First-principles data

Sc6Si2C (Fm-3m) was studied in GGA-PBEsol (remark: without LO-TO splitting), where its highest phonon wavenumber at q = 0 (without LO–TO splitting) equals 577 1/cm.
Within PET-OMAD-S (machine-learned potential), Nb5Ru3 (P4/mmm) (remark: without LO-TO splitting) is found to have a highest phonon wavenumber at q = 0 (without LO–TO splitting) of 229 1/cm.
Ca2HgI4 (R-3m) was studied in rVV10 (remark: without LO-TO splitting), where its highest phonon wavenumber at q = 0 (without LO–TO splitting) equals 223 1/cm.
ZrRhAs (F-43m) was studied in GGA-PBEsol (remark: without LO-TO splitting), where its highest phonon wavenumber at q = 0 (without LO–TO splitting) equals 229 1/cm.
Within EAM (force field), Ta4Pd (Fmmm) (remark: doubtful: it relaxed to a cell whose proportions differ from the given one's by over 8%; without LO-TO splitting) is found to have a highest phonon wavenumber at q = 0 (without LO–TO splitting) of 166 1/cm.
Hf2Zr3N4 (P-3m1) was studied in GGA-PBEsol (remark: without LO-TO splitting), where its highest phonon wavenumber at q = 0 (without LO–TO splitting) equals 524 1/cm.
SrScSn (P4/nmm) was studied in GGA-PBEsol (remark: without LO-TO splitting), where its highest phonon wavenumber at q = 0 (without LO–TO splitting) equals 210 1/cm.
Pt3Cu4 (R3m) was studied in MEAM (force field) (remark: without LO-TO splitting), where its highest phonon wavenumber at q = 0 (without LO–TO splitting) equals 210 1/cm.
Within GGA-PBEsol, Ti2Ni2AlBi (I-42d) (remark: without LO-TO splitting) is found to have a highest phonon wavenumber at q = 0 (without LO–TO splitting) of 352 1/cm.
Within rVV10, InSe3 (P1) (remark: without LO-TO splitting) is found to have a highest phonon wavenumber at q = 0 (without LO–TO splitting) of 225 1/cm.
Within GGA-PBEsol, Zr2TiNbN4 (P-6m2) (remark: without LO-TO splitting) is found to have a highest phonon wavenumber at q = 0 (without LO–TO splitting) of 668 1/cm.
Ni8InSn2 (Immm) was studied in PET-OMat-S (machine-learned potential) (remark: without LO-TO splitting), where its highest phonon wavenumber at q = 0 (without LO–TO splitting) equals 253 1/cm.
Within GGA-PBEsol, FrOsF6 (R-3) (remark: without LO-TO splitting) is found to have a highest phonon wavenumber at q = 0 (without LO–TO splitting) of 661 1/cm.
Within GGA-PBEsol, Hg3STe2 (Cmc21) (remark: without LO-TO splitting) is found to have a highest phonon wavenumber at q = 0 (without LO–TO splitting) of 254 1/cm.
InAl2P2Sb (P3m1) was studied in GGA-PBEsol (remark: without LO-TO splitting), where its highest phonon wavenumber at q = 0 (without LO–TO splitting) equals 403 1/cm.
Co6Ga5Al (Cmmm) was studied in GGA-PBEsol (remark: without LO-TO splitting), where its highest phonon wavenumber at q = 0 (without LO–TO splitting) equals 340 1/cm.
Within GGA-PBEsol, Mg3PdAl3Ge2 (P-62m) (remark: without LO-TO splitting) is found to have a highest phonon wavenumber at q = 0 (without LO–TO splitting) of 324 1/cm.
In4HgSe3 (Pmn21) was studied in GGA-PBEsol (remark: without LO-TO splitting), where its highest phonon wavenumber at q = 0 (without LO–TO splitting) equals 178 1/cm.
Within MACE-MPA-0 (machine-learned potential), Mn2FeCo (I4/mmm) (remark: without LO-TO splitting) is found to have a highest phonon wavenumber at q = 0 (without LO–TO splitting) of 202 1/cm.
Within PET-OMat-S (machine-learned potential), PdAuIn4 (P4/mmm) (remark: without LO-TO splitting) is found to have a highest phonon wavenumber at q = 0 (without LO–TO splitting) of 155 1/cm.
Within GGA-PBEsol, ordered In0.6Al0.4P (C2) (remark: without LO-TO splitting) is found to have a highest phonon wavenumber at q = 0 (without LO–TO splitting) of 428 1/cm.
Hf2TiGe2 (P4/mbm) was studied in GGA-PBEsol (remark: without LO-TO splitting), where its highest phonon wavenumber at q = 0 (without LO–TO splitting) equals 275 1/cm.
Within PET-MAD-S 1.6 (machine-learned potential), WRuGe2 (Fm-3m) (remark: without LO-TO splitting) is found to have a highest phonon wavenumber at q = 0 (without LO–TO splitting) of 208 1/cm.
Within SevenNet-0 (machine-learned potential), MnFe3 (P63/mmc) (remark: without LO-TO splitting) is found to have a highest phonon wavenumber at q = 0 (without LO–TO splitting) of 276 1/cm.